{"formula": "the gas-phase reaction H2O + Si(OH)3(Si(OH)3) → SiH(OH)3 + Si(OH)4", "case": "second reactant: a molecular model of an oxygen vacancy, which is an Si-Si bond; surface modeled: silica", "xc": "PBE0-D3(BJ)//ωB97X-D3(BJ)", "remark": "not checked against measurements", "enthalpy change from reactants to products at 298 K [kJ/mol]": -122.7}
{"formula": "gas-phase reaction WCp2H2 + HF → WCp2HF + H2", "xc": "PBE0-D3(BJ)", "reaction enthalpy change, ΔH_rxn (298 K) [kJ/mol]": -4.3, "ΔS_rxn at 298 K and 1 bar [J/(mol K)]": -19}